Compound  Case  Functional  Remark  Lower limit of the common logarithm of the Mo(110)-to-Si$_3$N$_4$ uptake-rate ratio at 150 °C  Upper limit of the log10 uptake-rate ratio Mo(110)/Si$_3$N$_4$ at 150 °C
bare Mo(110) versus amorphous Si$_3$N$_4$ with surface densities of 4.3 nm⁻² NH$_2$ and 4.3 nm⁻² NH  initial uptake of Mo(C6H6)2 after the inhibitor acetic acid (100 Pa; a full layer wherever it stays), p$_{precursor}$ = 10 Pa  transition-state theory on optB88-vdW//r2SCAN+rVV10 (no better than guessing on published processes)  r2SCAN+rVV10 missed its lab check on sticking probabilities; first steps on ideal surfaces, not a film's selectivity; one patch of a glass that a learned potential made; the limits are for a further step that takes 1 s or no time; the slab has a lower form; this approach missed its lab check on selectivity; uptake on Si3N4 is rough  -12.9  13.8